Calculated properties

IrPd4Al5 (P4/mmm) by DFT (r2SCAN) -> interband ε2 (0.5 eV) 76, interband ε2 (0.75 eV) 24, interband ε2 (1 eV) 11, interband ε2 (1.25 eV) 11, interband ε2 (1.5 eV) 6.0, interband ε2 (2 eV) 4.7
MgAg7In2Sn2 (I4/mmm) by DFT (r2SCAN) -> interband ε2 (3 eV) 7.2, interband ε2 (5 eV) 3.3
BaSr2Al2Sb4 (C2/m) by r2SCAN+rVV10 -> interband ε2 (0.5 eV) 2.6, interband ε2 (0.75 eV) 2.0, interband ε2 (1 eV) 2.3, interband ε2 (1.25 eV) 6.2, interband ε2 (1.5 eV) 9.0, interband ε2 (2 eV) 10
beta-RuTa by DFT (r2SCAN) -> interband ε2 (0.5 eV) 60, interband ε2 (0.75 eV) 32, interband ε2 (1 eV) 17, interband ε2 (1.25 eV) 17, interband ε2 (1.5 eV) 13, interband ε2 (2 eV) 13
Sr2Ag4SbAs3 (P-4m2) by DFT (r2SCAN) -> interband ε2 (0.5 eV) 41, interband ε2 (0.75 eV) 18, interband ε2 (1 eV) 9.2, interband ε2 (1.25 eV) 7.1, interband ε2 (1.5 eV) 5.4, interband ε2 (2 eV) 5.7
B₄CoW₃ (Pmm2) by DFT (r2SCAN) -> interband ε2 (3 eV) 16, interband ε2 (5 eV) 13
Ga₃IrLa₃Sn₂ (P-62m) by DFT (r2SCAN) -> interband ε2 (3 eV) 19, interband ε2 (5 eV) 8.2
Sr4SbP2 (I-42d) by r2SCAN+rVV10 -> interband ε2 (3 eV) 10, interband ε2 (5 eV) 9.1
LiRh3Cd4 (I4/mmm) by DFT (r2SCAN) -> interband ε2 (0.5 eV) 30, interband ε2 (0.75 eV) 29, interband ε2 (1 eV) 30, interband ε2 (1.25 eV) 28, interband ε2 (1.5 eV) 25, interband ε2 (2 eV) 14
Hf₂N₆TaTi₃ (C2/m) by DFT (r2SCAN) -> interband ε2 (3 eV) 2.6, interband ε2 (5 eV) 4.6
B20 GeRh (P2₁3) by DFT (r2SCAN) -> interband ε2 (0.5 eV) 43, interband ε2 (0.75 eV) 50, interband ε2 (1 eV) 24, interband ε2 (1.25 eV) 11, interband ε2 (1.5 eV) 7.4, interband ε2 (2 eV) 15
Al₆Ga₂Sc (C2/m) by DFT (r2SCAN) -> interband ε2 (3 eV) 16, interband ε2 (5 eV) 3.9